Computed values

AlCTi2 MAX phase in #194, vanadium incorporated on the aluminum sublattice, 1-in-8 replacement / hybrid DFT (HSE06) (remark: doubtful) / substitution energy E_sub 1.52 eV
BiO7SbSi2 in #5 / DFT-PBEsol / hole effective mass mh* harmonically averaged over directions 1.014 m_0 / highest zone-center phonon frequency of the computed cell 1041 cm-1
Ba2Mg4Te5S in C2 / PET-OMat-S (machine-learned potential) / average volume per atom 32.1 Å3/atom
RuSi2V5 in #115, Al_Si defect, 1-in-8 replacement / hybrid DFT (HSE06) / electronic density of states near the Fermi level (within about 0.4 eV) 0.362 states/eV per atom